Simulation summary

1. Co4Mn3Ti (Im-3m, cubic): r²SCAN unscreened free-electron (Drude) plasma energy 4.28 eV, lowest plasmon energy ħω_pl 9.37 eV, percentage of solar radiation absorbed by an opaque slab 47 %, VLT (10 nm film) 18 %, average interband contribution to Im(ε) in the 800–2500 nm range 19
2. La3Ni4Zn4 (Immm, orthorhombic): r²SCAN unscreened free-electron (Drude) plasma energy 3.62 eV, minimum Drude plasma frequency over polarization directions 2.61 eV, lowest plasmon energy ħω_pl 12.50 eV, Q_LSP (−ε′/ε″) at 633 nm 0.32, percentage of solar radiation absorbed by an opaque slab 35 %, VLT (10 nm film) 22 %
3. AgCaGa (P-6m2, hexagonal): r²SCAN unscreened free-electron (Drude) plasma energy 5.76 eV, minimum Drude plasma frequency over polarization directions 5.49 eV, lowest plasmon energy ħω_pl 1.93 eV, spectral width of the transmission window above the plasmon 0.00 eV, Q_LSP (−ε′/ε″) at 633 nm 0.98, percentage of solar radiation absorbed by an opaque slab 31 %
4. PdSeTe (P21/m, monoclinic): r²SCAN unscreened free-electron (Drude) plasma energy 4.45 eV, minimum Drude plasma frequency over polarization directions 3.69 eV, lowest plasmon energy ħω_pl 18.50 eV, Q_LSP (−ε′/ε″) at 633 nm 0.47, percentage of solar radiation absorbed by an opaque slab 31 %, VLT (10 nm film) 21 %
5. La2Ni2Ag3 (C2/m): r²SCAN unscreened free-electron (Drude) plasma energy 3.29 eV, minimum Drude plasma frequency over polarization directions 2.57 eV, lowest plasmon energy ħω_pl 10.51 eV, Q_LSP (−ε′/ε″) at 633 nm 0.06, percentage of solar radiation absorbed by an opaque slab 42 %, VLT (10 nm film) 22 %
6. Zr6NbZn5 (Immm): r²SCAN unscreened free-electron (Drude) plasma energy 2.60 eV, minimum Drude plasma frequency over polarization directions 2.49 eV, lowest plasmon energy ħω_pl 15.55 eV, percentage of solar radiation absorbed by an opaque slab 44 %, VLT (10 nm film) 18 %, width of the hyperbolic region 0.00 eV
7. L21 Co2MnTi: r²SCAN unscreened free-electron (Drude) plasma energy 3.76 eV, lowest plasmon energy ħω_pl 9.37 eV, percentage of solar radiation absorbed by an opaque slab 46 %, VLT (10 nm film) 15 %, average interband contribution to Im(ε) in the 800–2500 nm range 17
8. B2Ru5VZr2 (P4/mbm, tetragonal): r²SCAN unscreened free-electron (Drude) plasma energy 2.77 eV, lowest plasmon energy ħω_pl 22.88 eV, percentage of solar radiation absorbed by an opaque slab 44 %, VLT (10 nm film) 13 %, width of the hyperbolic region 0.00 eV, average interband contribution to Im(ε) in the 800–2500 nm range 20
9. Ba2InNi4Sn (P-3m1, trigonal): r²SCAN unscreened free-electron (Drude) plasma energy 3.90 eV, minimum Drude plasma frequency over polarization directions 1.03 eV, lowest plasmon energy ħω_pl 10.09 eV, percentage of solar radiation absorbed by an opaque slab 46 %, VLT (10 nm film) 36 %, width of the hyperbolic region 0.06 eV
10. Ga2SiTa5 (I4/mcm, tetragonal): r²SCAN unscreened free-electron (Drude) plasma energy 3.26 eV, lowest plasmon energy ħω_pl 20.20 eV, percentage of solar radiation absorbed by an opaque slab 46 %, VLT (10 nm film) 25 %, width of the hyperbolic region 0.00 eV, average interband contribution to Im(ε) in the 800–2500 nm range 33
11. Ga5Ti3 (Cmcm, orthorhombic): r²SCAN unscreened free-electron (Drude) plasma energy 2.79 eV, minimum Drude plasma frequency over polarization directions 2.70 eV, lowest plasmon energy ħω_pl 15.66 eV, percentage of solar radiation absorbed by an opaque slab 46 %, VLT (10 nm film) 25 %, width of the hyperbolic region 0.00 eV
12. Sr3Pa2ZrN6 (C2/m): r²SCAN unscreened free-electron (Drude) plasma energy 2.73 eV, minimum Drude plasma frequency over polarization directions 2.26 eV, lowest plasmon energy ħω_pl 1.68 eV, spectral width of the transmission window above the plasmon 0.00 eV, percentage of solar radiation absorbed by an opaque slab 69 %, VLT (10 nm film) 69 %
13. ErFe6Ge6 (P6/mmm, hexagonal): r²SCAN unscreened free-electron (Drude) plasma energy 2.30 eV, minimum Drude plasma frequency over polarization directions 2.21 eV, lowest plasmon energy ħω_pl 18.68 eV, percentage of solar radiation absorbed by an opaque slab 46 %, VLT (10 nm film) 22 %, width of the hyperbolic region 0.00 eV
14. In3Y2Zn (P63/mmc, hexagonal): r²SCAN unscreened free-electron (Drude) plasma energy 3.57 eV, minimum Drude plasma frequency over polarization directions 3.45 eV, lowest plasmon energy ħω_pl 12.53 eV, percentage of solar radiation absorbed by an opaque slab 45 %, VLT (10 nm film) 19 %, width of the hyperbolic region 0.00 eV
15. LaRh2SbP (P4/nmm): r²SCAN unscreened free-electron (Drude) plasma energy 3.23 eV, minimum Drude plasma frequency over polarization directions 1.99 eV, lowest plasmon energy ħω_pl 16.71 eV, percentage of solar radiation absorbed by an opaque slab 49 %, VLT (10 nm film) 32 %, width of the hyperbolic region 0.00 eV
16. C5Ni3Sc4 (C2/m, monoclinic): r²SCAN unscreened free-electron (Drude) plasma energy 2.30 eV, minimum Drude plasma frequency over polarization directions 1.65 eV, lowest plasmon energy ħω_pl 14.15 eV, percentage of solar radiation absorbed by an opaque slab 50 %, VLT (10 nm film) 38 %, width of the hyperbolic region 0.00 eV
17. AgO3Pt (R-3, rhombohedral): r²SCAN unscreened free-electron (Drude) plasma energy 1.76 eV, minimum Drude plasma frequency over polarization directions 1.36 eV, percentage of solar radiation absorbed by an opaque slab 67 %, VLT (10 nm film) 74 %, width of the hyperbolic region 0.00 eV, average interband contribution to Im(ε) in the 800–2500 nm range 12
18. Fe7Ge6Ti4 (Im-3m, cubic): r²SCAN unscreened free-electron (Drude) plasma energy 1.79 eV, minimum Drude plasma frequency over polarization directions 1.56 eV, lowest plasmon energy ħω_pl 19.10 eV, percentage of solar radiation absorbed by an opaque slab 45 %, VLT (10 nm film) 23 %, average interband contribution to Im(ε) in the 800–2500 nm range 40
19. P2Ti5 (C2/c, monoclinic): r²SCAN unscreened free-electron (Drude) plasma energy 2.06 eV, minimum Drude plasma frequency over polarization directions 2.00 eV, lowest plasmon energy ħω_pl 19.05 eV, Q_LSP (−ε′/ε″) at 633 nm 0.03, percentage of solar radiation absorbed by an opaque slab 42 %, VLT (10 nm film) 22 %
20. NiRhPdPt (I-4m2): r²SCAN unscreened free-electron (Drude) plasma energy 5.18 eV, minimum Drude plasma frequency over polarization directions 4.25 eV, Q_LSP (−ε′/ε″) at 633 nm 0.71, percentage of solar radiation absorbed by an opaque slab 26 %, VLT (10 nm film) 16 %, width of the hyperbolic region 0.00 eV
21. Pt5Au3 (Cmmm): r²SCAN unscreened free-electron (Drude) plasma energy 5.74 eV, minimum Drude plasma frequency over polarization directions 5.59 eV, Q_LSP (−ε′/ε″) at 633 nm 0.78, percentage of solar radiation absorbed by an opaque slab 26 %, VLT (10 nm film) 23 %, width of the hyperbolic region 0.00 eV
22. Ca2Ir3Nb (P63/mmc, hexagonal): r²SCAN unscreened free-electron (Drude) plasma energy 3.98 eV, minimum Drude plasma frequency over polarization directions 3.65 eV, lowest plasmon energy ħω_pl 12.51 eV, percentage of solar radiation absorbed by an opaque slab 42 %, VLT (10 nm film) 22 %, width of the hyperbolic region 0.00 eV
23. La2Rh3IrGe4 (P-4m2): r²SCAN unscreened free-electron (Drude) plasma energy 3.93 eV, minimum Drude plasma frequency over polarization directions 3.11 eV, lowest plasmon energy ħω_pl 14.12 eV, percentage of solar radiation absorbed by an opaque slab 48 %, VLT (10 nm film) 30 %, width of the hyperbolic region 0.00 eV
24. AgPd4Sc3 (R-3m, rhombohedral): r²SCAN unscreened free-electron (Drude) plasma energy 5.15 eV, minimum Drude plasma frequency over polarization directions 5.09 eV, lowest plasmon energy ħω_pl 10.05 eV, Q_LSP (−ε′/ε″) at 633 nm 0.29, percentage of solar radiation absorbed by an opaque slab 39 %, VLT (10 nm film) 48 %
25. Ag3Al2Ca (Cmmm, orthorhombic): r²SCAN unscreened free-electron (Drude) plasma energy 5.52 eV, minimum Drude plasma frequency over polarization directions 4.99 eV, lowest plasmon energy ħω_pl 10.27 eV, Q_LSP (−ε′/ε″) at 633 nm 0.48, percentage of solar radiation absorbed by an opaque slab 32 %, VLT (10 nm film) 36 %
26. CuGaLaNiSn (P4/nmm, tetragonal): r²SCAN unscreened free-electron (Drude) plasma energy 4.48 eV, minimum Drude plasma frequency over polarization directions 3.67 eV, lowest plasmon energy ħω_pl 13.27 eV, Q_LSP (−ε′/ε″) at 633 nm 0.24, percentage of solar radiation absorbed by an opaque slab 42 %, VLT (10 nm film) 35 %
27. CSbTi4 (C2/c, monoclinic): r²SCAN unscreened free-electron (Drude) plasma energy 1.92 eV, minimum Drude plasma frequency over polarization directions 1.67 eV, lowest plasmon energy ħω_pl 17.68 eV, percentage of solar radiation absorbed by an opaque slab 47 %, VLT (10 nm film) 26 %, width of the hyperbolic region 0.00 eV
28. CaPt2Al5 (Immm): r²SCAN unscreened free-electron (Drude) plasma energy 5.09 eV, minimum Drude plasma frequency over polarization directions 4.69 eV, lowest plasmon energy ħω_pl 15.48 eV, Q_LSP (−ε′/ε″) at 633 nm 0.15, percentage of solar radiation absorbed by an opaque slab 38 %, VLT (10 nm film) 23 %
29. ScNiPdAl (F-43m): r²SCAN unscreened free-electron (Drude) plasma energy 5.62 eV, lowest plasmon energy ħω_pl 5.58 eV, Q_LSP (−ε′/ε″) at 633 nm 0.33, percentage of solar radiation absorbed by an opaque slab 39 %, VLT (10 nm film) 44 %, average interband contribution to Im(ε) in the 800–2500 nm range 26
30. ordered Sr0.5Ca0.5IrSi (P4mm, tetragonal): r²SCAN unscreened free-electron (Drude) plasma energy 3.67 eV, minimum Drude plasma frequency over polarization directions 3.33 eV, lowest plasmon energy ħω_pl 13.78 eV, percentage of solar radiation absorbed by an opaque slab 54 %, VLT (10 nm film) 38 %, width of the hyperbolic region 0.00 eV
31. FeMnNpU (F-43m, cubic): r²SCAN unscreened free-electron (Drude) plasma energy 2.37 eV, lowest plasmon energy ħω_pl 15.13 eV, percentage of solar radiation absorbed by an opaque slab 37 %, VLT (10 nm film) 10 %, average interband contribution to Im(ε) in the 800–2500 nm range 51
32. PtCuGa4 (P4/mmm): r²SCAN unscreened free-electron (Drude) plasma energy 7.73 eV, minimum Drude plasma frequency over polarization directions 7.52 eV, lowest plasmon energy ħω_pl 14.99 eV, Q_LSP (−ε′/ε″) at 633 nm 1.0, percentage of solar radiation absorbed by an opaque slab 25 %, VLT (10 nm film) 29 %